compound, space group, case, functional, cleavage energy Ecl [J m-2]
CaNiPI, R3m, "sheet, 2 layers", PBE+D3(BJ), 0.40
Nb₂TaSe₆, "C2/m, no. 12", "isolated sheet, 2 monolayers", PBE+D3(BJ), 0.65
Fe₂AsI, "P4mm, no. 99", "isolated sheet, number of layers: 1", rev-vdW-DF2, 0.58
GeSb₂Te₄, "R3m, no. 160", "isolated sheet, number of layers: 1", rVV10, 0.47